First-principles data

Zn6Pt3Sr2 (P-62m, no. 189), (10-10) surface, 6.7 Å slab by PET-OMat-S (machine-learned potential) => surface energy 0.76 J/m^2
HfTi3Si4 (Pmc21), (010) surface, 10.1 Å film by DFT (PBEsol) => surface energy 2.65 J/m^2